Simulation summary

Formula  Space group  Method  ΔHf [eV/atom]
AlAuMgS₃  R3m  HSEsol  -0.92
Na2LiMgB6C6  P312  DFT-r2SCAN  -0.18